Computed values

We ran PBE+D3(BJ) on InAlS3 [Cm] and found that its min. optical phonon freq. at Γ (imag. as negative) is 43.45 cm-1. When BeVMn [Ama2] is calculated with MACE-MPA-0 (machine-learned potential), the min. optical phonon freq. at Γ (imag. as negative) is 77.67 cm-1. When Ag5 In3 [P-3m1, No. 164] is calculated with PET-OMat-S (machine-learned potential), the min. optical phonon freq. at Γ (imag. as negative) is 12.90 cm-1. When Co1 Cu1 [P-6m2, No. 187] is calculated with EAM (force field), the min. optical phonon freq. at Γ (imag. as negative) is 118.1 cm-1. We ran PBE on Ti3NbN4 [P4/mmm] and found that its min. optical phonon freq. at Γ (imag. as negative) is 148.8 cm-1. When Ge1 Mo1 Si1 [Cmcm, No. 63] is calculated with SevenNet-0 (machine-learned potential), the min. optical phonon freq. at Γ (imag. as negative) is 82.63 cm-1. When In4P2AsSb [Cm] is calculated with PET-OMAD-S (machine-learned potential), the min. optical phonon freq. at Γ (imag. as negative) is 37.15 cm-1. When Al2AsSb [P3m1] is calculated with PET-OMAD-S (machine-learned potential), the min. optical phonon freq. at Γ (imag. as negative) is 56.02 cm-1.